Crystal; Symmetry; Method; Average volume per atom [Å3/atom]
TiTa2W; C2; EAM (force field); 17.3
VB3; C2/m; HSE; 7.6
Cu3HgPd2; P4/mmm; optB86b-vdW; 14.3
HfCuSi2; P4/nmm; GGA-PBEsol; 14.8